## P63/mmc Ti2GaN(0001) on P-6m2 WC(10-11)
r2SCAN+rVV10 results
work of separation: 5.10 J/m²
shortest distance across: 2.32 Å
contact potential: 0.67 eV

## HfO₂–largely disordered Al₃Zr interface, interfacial oxygen 7 nm⁻²
DFT (r2SCAN) results
remark: a learned potential made the glass
work function of the parted electrode: 3.972 eV

## Pmmn Cu3Sn(001) on P4/nmm LaSF(001)
r2SCAN+rVV10 results
remark: this method failed a lab check: work of separation
work of separation: 0.60 J/m²

## Ti (0001) (P6₃/mmc) contact to Pr₂O₃ (0001) (P3̄m1)
r2SCAN+rVV10 with HSE06 band edges results
remark: this method failed a lab check: a barrier's change between two metals on one substrate; 4f levels left out
electron barrier: 0.73 eV
hole barrier: 4.46 eV

## PbZrO3/SrHf0.5Sn0.5O3 on SrZrO3(001)
a dielectric-dependent hybrid + spin-orbit coupling results
hole barrier from the first layer into the second: 1.429 eV
calculated first layer's gap: 3.606 eV
calculated second layer's gap: 6.576 eV

## F-43m GaSb(100) on Fm-3m MgSe(100)
r2SCAN+rVV10 with HSE06 band edges results
valence offset (film less substrate): 1.91 eV
conduction offset (film less substrate): -0.01 eV

## AlGaN₂ (101̄0)–Pd₂As interface
DFT (r2SCAN) results
interface energy: 1.79 J/m²

## 6H-SiC (0001̄)–LaZn₄ interface
r2SCAN with HSE06 band edges results
remark: this method failed its lab check
electron barrier: 1.75 eV
hole barrier: 1.16 eV

## Fdd2 Ag2O3(010) on P41212 MgAs4(101)
r2SCAN+rVV10 results
work of separation: 4.70 J/m²
shortest distance across: 1.67 Å
interface dipole: 1.50 eV

## F-43m BN(110) on P31c Si3N4(10-10)
r2SCAN+rVV10 results
work of separation: 1.62 J/m²
shortest distance across: 1.47 Å
interface dipole: -0.76 eV

## MoS₂ (0001) (R3m) on Ca₄Sb₂O (001) (I4/mmm)
r2SCAN+rVV10 results
work of separation: 0.48 J/m²
shortest distance across: 3.03 Å
interface dipole: 0.83 eV

## Ir₃Si (001) (I4/mcm) contact to SrN₂O₆ (100) (Pa3̄)
r2SCAN+rVV10 with HSE06 band edges results
remark: this method failed a lab check: a barrier's change between two metals on one substrate
electron barrier: 1.42 eV
hole barrier: 4.36 eV

## LaScO₃/SrZr₀.₂₅Ge₀.₇₅O₃ on a (001) BiGa₀.₇₅In₀.₂₅O₃ substrate
a dielectric-dependent hybrid + spin-orbit coupling results
hole barrier from the first layer into the second: 0.114 eV
calculated first layer's gap: 6.212 eV
calculated second layer's gap: 4.647 eV

## VNi2Ga on β-Ga2O3(001)
r2SCAN with HSE06 band edges results
remark: this method failed its lab check
electron barrier: 0.60 eV
hole barrier: 3.59 eV

## F-43m BeSe(110) on F-43m ZnS(110)
r2SCAN+rVV10 results
remark: this method missed its lab check
conduction offset (film less substrate): 0.51 eV

## FeAl₆ (100) (Cmcm) contact to Mg₂Ge (110) (Fm3̄m)
r2SCAN+rVV10 with HSE06 band edges results
remark: this method failed a lab check: a barrier's change between two metals on one substrate
electron barrier: 0.16 eV
hole barrier: 0.27 eV

## Mo₃Si (110) (Pm3̄n) on Lu₂O₃ (110) (Ia3̄)
r2SCAN+rVV10 results
remark: this method failed a lab check: work of separation
work of separation: 2.33 J/m²

## ZrO₂–crystalline Nb₃Ru interface, interfacial oxygen 4.5 nm⁻²
DFT (r2SCAN) results
remark: a learned potential made the glass
work function of the parted electrode: 4.925 eV
unrelaxed work of separation: 3.388 J/m²

## 3C-SiC (001)–Au₃In interface
DFT (r2SCAN) results
interface energy: 0.87 J/m²

## Fm-3m Ir(100) on P-4m2 AlInAs2(001) [zincblende (100)]
r2SCAN+rVV10 results
remark: this method failed a lab check: work of separation
work of separation: 2.77 J/m²

## Bi₂Se₃ (0001) (R3̄m) on LaOS (110) (Cmce)
r2SCAN+rVV10 results
work of separation: 0.37 J/m²
shortest distance across: 3.14 Å
interface dipole: 0.92 eV

## Ni₃Sn₄ (001) (C2/m) on BaTiO₃ (100) (Amm2)
r2SCAN+rVV10 results
shortest distance across: 1.93 Å
interface dipole: 0.17 eV

## AlN (0001)–ZrZn interface
DFT (r2SCAN) results
interface energy: 1.78 J/m²

## crystalline MoRu on amorphous HfO2 with 7 O/nm² between them
DFT (r2SCAN) results
remark: a learned potential made the glass
work function of the parted electrode: 5.745 eV
unrelaxed work of separation: 2.677 J/m²

## crystalline WZrN2 on amorphous ZrO2 with 4.5 O/nm² between them
DFT (r2SCAN) results
remark: a learned potential made the glass
work function of the parted electrode: 5.210 eV

## AlInP₂ (112) (P4̄m2) [zincblende (110)]/SrZn₂As₂ (101̄1) (P3̄m1) heterojunction
r2SCAN+rVV10 with HSE06 band edges results
valence offset (film less substrate): -0.90 eV
conduction offset (film less substrate): 0.20 eV

## I4/mmm Pt2Si(112) on I-42d ZnSiAs2(101)
r2SCAN+rVV10 results
shortest distance across: 2.43 Å
interface dipole: 0.63 eV

## LaScO₃/LaSc₀.₇₅Lu₀.₂₅O₃ on a (001) LaScO₃ substrate
a dielectric-dependent hybrid + spin-orbit coupling results
hole barrier from the first layer into the second: -0.285 eV
calculated first layer's gap: 6.168 eV
calculated second layer's gap: 6.027 eV

## HfO₂ (100) (P4₂/nmc)/CdS (110) (F4̄3m) heterojunction
r2SCAN+rVV10 with HSE06 band edges results
valence offset (film less substrate): -1.42 eV
conduction offset (film less substrate): 2.77 eV

## c-BN (001)–ScGa interface
r2SCAN with HSE06 band edges results
remark: this method failed its lab check
electron barrier: 3.29 eV
hole barrier: 2.49 eV

## P21/c Co2Al9(001) on P-4m2 InGaAs2(100) [zincblende (110)]
r2SCAN+rVV10 results
shortest distance across: 2.26 Å
interface dipole: -0.33 eV

## ZrO₂–largely disordered Nb₃La interface
DFT (r2SCAN) results
remark: a learned potential made the glass
work function of the parted electrode: 3.041 eV
unrelaxed work of separation: 3.823 J/m²